compound, symmetry, case, theory, root-mean-square displacement of Cs along one axis at 298 K by r2SCAN [Å]
Cs3Zn4Sb5O18, P321, element: Cs, "r2SCAN+rVV10, harmonic", 0.181